DFT results

compound & space group & case & theory & maximum local spin moment [μ_B] \\
\hline
ordered AmOBr$_{0.5}$Cl$_{0.5}$ & P4mm, No. 99 & +2% biaxial strain in the (100) plane & r²SCAN & 6.022 \\